DFT results

According to HSE06, the (001) surface of Sc3Hf2N4 (C2/m) (20.2 Å film) has an electronic density of states near the Fermi level (within about 0.2 eV) of 0.314 states/eV per atom. According to optB86b-vdW, a neutral Rh vacancy in ScHfRhZn (F-43m) (32-atom cell, from the pure elements) (remark: doubtful: it includes the strain energy of another functional's geometry) has a defect formation enthalpy ΔH_f of 2.92 eV. At the TASK level, Bi on the Te site (BiTe) in 1T-silicon ditelluride (P-3m1) (1 of 36 replaced) (remark: doubtful) shows an electronic density of states near the Fermi level (within about 0.4 eV) of 0.268 states/eV per atom. At the HSE06 level, V2MnRu3 (P4/mmm) (remark: not the ground state) shows a magnetic moment of 0.85 μB/atom. At the HSE06 level, a neutral Cs vacancy in Cs3PS3 (R3m) (28-atom cell, from the pure elements) shows a defect formation enthalpy ΔH_f of 2.13 eV. According to SevenNet-l3i5 (machine-learned potential), Ga4AlN2As3 (Cm) has a cell volume per atom of 18.5 Å^3/atom. According to HSE06, the (110) surface of BaSrIn (F-43m) (8.6 Å film) (remark: doubtful: it includes the strain energy of another functional's geometry) has a surface energy γ of 0.41 J m⁻². At the HSE06 level, the (110) facet of TaW2Mo (F-43m) (9.0 Å thick film) (remark: doubtful) shows an electronic density of states near the Fermi level (within about 0.2 eV) of 0.514 states/eV per atom.